Simulation summary

r2SCAN molecular dynamics predicts that the recoil ejection of OSiF2(OH) from the surface of rearranged form of amorphous SiO2 with free OH, then modified (added HF: 5.5 per nm²) (kick along the outward normal to the group OSiF2(OH) as a whole, which has 1 O-Si bond to the surface and whose O lies 2.54 Å below the highest atom, 1.45 nm² cell at 0 K, one trajectory after a recoil of 14.4 eV) (remark: a learned potential made the glass) has an attractive force drawing OSiF₂(OH) back to the surface after 134.36 fs of 0.19 eV/Å, an attractive force drawing OSiF₂(OH) back to the surface after 166.43 fs of 0.45 eV/Å and an attractive force drawing OSiF₂(OH) back to the surface after 203.07 fs of 0.16 eV/Å.